YWN3 (P21/m) by HSE → calculated widest gap near the Fermi level 2.506 eV, calculated gap between filled and empty levels 2.506 eV
MgTiO₃ perovskite (No. 62) by rSCAN → hole mass (harmonic mean over directions) 0.754 m_e
LiMgAs (No. 216) by PET-OMAD-S (machine-learned potential) → shear modulus (Hill average) 33.93 GPa, Young's modulus (Hill average) 83.42 GPa, elastic constant C11 93.86 GPa, elastic constant C12 30.13 GPa, elastic constant C44 35.38 GPa, Poisson's ratio (Hill average) 0.229
LuSeO₃F (No. 11) by HSE → formation energy -2.45 eV/atom
Sr₃Au₂Al₇ (No. 12), Sn at the Al position (7-fold site), 1 in 21 by GGA-PBEsol → substitution energy -0.20 eV
MgAl2O4 (I41/amd), Br substituting for O, 1 in 16 by HSE → calculated widest gap near the Fermi level 5.641 eV, calculated gap between filled and empty levels 0.000 eV
HgTe (F-43m), B substituting for Hg, 1 in 16 by r²SCAN → calculated gap between filled and empty levels 0.000 eV
Ba2GaSnAs (P21/m), (010) surface, 4.6 Å film by PET-MAD-S 1.6 (machine-learned potential) → surface energy 0.57 J/m2
Be₃ZnSeTe₃ (No. 25) by r²SCAN → bulk modulus 61 GPa
HfWSi (No. 62) by WC → density of states within about 0.4 eV of the Fermi level 0.404 states/eV per atom
CrIr (Cmmm), (100) surface, 11.4 Å film by PBEsol+DMFT → calculated band gap 0.00 eV
Ga3Al5P8 (R3m), neutral Ga vacancy (site 3 of 3), 48-atom cell by optB88-vdW (remark: doubtful: the moment doesn't fit the electron count, so bands are partly filled on this k-mesh) → calculated widest gap near the Fermi level 0.986 eV, calculated gap between filled and empty levels 0.000 eV